Computed values

copper in Fm-3m, (100) cleavage through a layer of substitutional In on Cu sites, In areal density 3.92 nm⁻², i.e. 1 per 4 in-plane primitive cells, uncharged cell, interlayer spacing 1.79 Å at the cut by RPBE on rescaled r²SCAN geometries (remark: not checked against measurements) => rigid ΔW_sep per In atom (doped minus pure crystal) -0.69 eV, critical stress σc for rigid cleavage, estimated at the r²SCAN peak-stress opening 15.5 GPa, relative change in peak traction compared with the pure crystal, estimated at the r2SCAN peak opening -15.1 %